Calculated properties

r2SCAN+D3(BJ)-ATM predicts that a neutral O vacancy (V$_{O}$) (4-fold site) in Ba$_{2}$LaNbO$_{6}$ (space group C2/m) (40-atom cell, from the pure elements) (remark: doubtful: it includes the strain energy of another functional's geometry) has a formation enthalpy of 6.8 eV.

DFT-PBE predicts that a neutral Si vacancy (next to 2 Ge and 2 Si) in SiGe (space group Pmc21) (24-atom cell, Ge-rich) has a formation enthalpy of 2.4 eV.